Computed values

bare Ru(0001) versus amorphous Si3N4 with 4.3 NH2 and 4.3 NH per nm², initial uptake of bis(ethylcyclopentadienyl)ruthenium after the inhibitor 1-hexyne (100 Pa; a layer with a one-molecule gap in each cell wherever it stays), precursor at 10 Pa by transition-state theory on optB88-vdW//r2SCAN+rVV10 (no better than guessing on published processes) (remark: r2SCAN+rVV10 missed its lab check on sticking probabilities; first steps on ideal surfaces, not a film's selectivity; one patch of a glass that a learned potential made; the slab has a lower form; this approach missed its lab check on selectivity; uptake on Ru(0001) is rough; uptake on Si3N4 is rough) => lg of the substrate-to-substrate uptake rate ratio, Ru(0001) divided by Si3N4, T = 150 °C -6.8, lg of the substrate-to-substrate uptake rate ratio, Ru(0001) divided by Si3N4, T = 250 °C -5.6, lg of the substrate-to-substrate uptake rate ratio, Ru(0001) divided by Si3N4, T = 350 °C -4.7